Simulation summary

At the r2SCAN meta-GGA level, TaTiS3 in P21/m shows a small-sphere absorption in water over the 400–700 nm range of 17 μm²/μm³ and a small-sphere absorption in water over the 700–1350 nm range of 10 μm²/μm³. At the r2SCAN meta-GGA level, SnGa3Au4Ba2 in P-4m2 shows a small-sphere absorption in water over the 400–700 nm range of 23 μm²/μm³ and a small-sphere absorption in water over the 700–1350 nm range of 5.0 μm²/μm³. According to r2SCAN+rVV10, RhTi2Se6 in C2/m has a small-sphere absorption in water over the 400–700 nm range of 11 μm²/μm³ and a small-sphere absorption in water over the 700–1350 nm range of 4.7 μm²/μm³. At the r2SCAN meta-GGA level, Sn2InSr2 in C2/m shows a small-sphere absorption in water over the 400–700 nm range of 12 μm²/μm³ and a small-sphere absorption in water over the 700–1350 nm range of 4.6 μm²/μm³. At the r2SCAN meta-GGA level, Au4Sr3P2 in C2/m shows a small-sphere absorption in water over the 400–700 nm range of 15 μm²/μm³ and a small-sphere absorption in water over the 700–1350 nm range of 7.0 μm²/μm³. According to r2SCAN meta-GGA, Y2RuIr3Si4 in P-4m2 has a small-sphere absorption in water over the 400–700 nm range of 17 μm²/μm³ and a small-sphere absorption in water over the 700–1350 nm range of 7.1 μm²/μm³. According to r2SCAN meta-GGA, ZnAu5Ag in P4/mmm has a small-sphere absorption in water over the 400–700 nm range of 32 μm²/μm³ and a small-sphere absorption in water over the 700–1350 nm range of 1.2 μm²/μm³. According to r2SCAN meta-GGA, GaZnAu2Y in I-4m2 has a small-sphere absorption in water over the 400–700 nm range of 21 μm²/μm³ and a small-sphere absorption in water over the 700–1350 nm range of 5.1 μm²/μm³. According to r2SCAN meta-GGA, YPt3P in P4mm has a small-sphere absorption in water over the 400–700 nm range of 17 μm²/μm³ and a small-sphere absorption in water over the 700–1350 nm range of 4.5 μm²/μm³. According to r2SCAN+rVV10, CuAuBi in P-3m1 has a small-sphere absorption in water over the 400–700 nm range of 15 μm²/μm³ and a small-sphere absorption in water over the 700–1350 nm range of 3.0 μm²/μm³. At the r2SCAN meta-GGA level, In3CuIr2Mg3 in P-62m shows a small-sphere absorption in water over the 400–700 nm range of 19 μm²/μm³ and a small-sphere absorption in water over the 700–1350 nm range of 3.5 μm²/μm³. According to r2SCAN meta-GGA, RhCoLa2N in P4/mmm has a small-sphere absorption in water over the 400–700 nm range of 18 μm²/μm³ and a small-sphere absorption in water over the 700–1350 nm range of 5.0 μm²/μm³. According to r2SCAN meta-GGA, In3Ni in Cmcm has a small-sphere absorption in water over the 400–700 nm range of 9.3 μm²/μm³ and a small-sphere absorption in water over the 700–1350 nm range of 2.9 μm²/μm³. At the r2SCAN meta-GGA level, Mg4IrPdGe2 in P-6m2 shows a small-sphere absorption in water over the 400–700 nm range of 16 μm²/μm³ and a small-sphere absorption in water over the 700–1350 nm range of 5.4 μm²/μm³. At the r2SCAN meta-GGA level, Ga3Ag4 in R-3 shows a small-sphere absorption in water over the 400–700 nm range of 11 μm²/μm³ and a small-sphere absorption in water over the 700–1350 nm range of 2.2 μm²/μm³. At the r2SCAN meta-GGA level, CuPt2 in Cmcm shows a small-sphere absorption in water over the 400–700 nm range of 13 μm²/μm³ and a small-sphere absorption in water over the 700–1350 nm range of 2.6 μm²/μm³. According to r2SCAN meta-GGA, ZnIrNiY2 in Imm2 has a small-sphere absorption in water over the 400–700 nm range of 16 μm²/μm³ and a small-sphere absorption in water over the 700–1350 nm range of 5.8 μm²/μm³. According to r2SCAN+rVV10, Sr6P2ON in C2/m has a small-sphere absorption in water over the 400–700 nm range of 2.0 μm²/μm³ and a small-sphere absorption in water over the 700–1350 nm range of 14 μm²/μm³. According to r2SCAN meta-GGA, Au2SrP in I-4m2 has a small-sphere absorption in water over the 400–700 nm range of 6.1 μm²/μm³ and a small-sphere absorption in water over the 700–1350 nm range of 8.2 μm²/μm³. At the r2SCAN meta-GGA level, Cu2Sc2Si3 in Cmcm shows a small-sphere absorption in water over the 400–700 nm range of 12 μm²/μm³ and a small-sphere absorption in water over the 700–1350 nm range of 4.6 μm²/μm³. At the r2SCAN meta-GGA level, Zn4Pt3RhLa2 in P-4m2 shows a small-sphere absorption in water over the 400–700 nm range of 17 μm²/μm³ and a small-sphere absorption in water over the 700–1350 nm range of 5.4 μm²/μm³. At the r2SCAN meta-GGA level, NiSrSi3 in I4mm shows a small-sphere absorption in water over the 400–700 nm range of 13 μm²/μm³ and a small-sphere absorption in water over the 700–1350 nm range of 5.8 μm²/μm³. At the r2SCAN meta-GGA level, Au4IrRh3La8 in R-3m shows a small-sphere absorption in water over the 400–700 nm range of 18 μm²/μm³ and a small-sphere absorption in water over the 700–1350 nm range of 5.0 μm²/μm³. At the r2SCAN meta-GGA level, Au2V5Ti in P-4m2 shows a small-sphere absorption in water over the 400–700 nm range of 13 μm²/μm³ and a small-sphere absorption in water over the 700–1350 nm range of 3.4 μm²/μm³.